First-principles data

PBEsol predicts that HgScCsF₆ [P312] has an isotropic shear modulus μ (Hill approximation) of 8.08 GPa, an isotropic Young's modulus in the Voigt–Reuss–Hill (VRH) scheme of 21.92 GPa, a C11 of 51.45 GPa and a C12 of 36.53 GPa. r²SCAN predicts that Te at the P position in NiYP₂ [I4̄m2] (1 in 18) has a lattice parameter a of 3.833 Å, a lattice parameter c of 9.210 Å, a ⟨d_NN⟩ (dopant site, 3-fold coordination) of 2.490 Å and a ΔV_atom/V_atom of 2.105 %.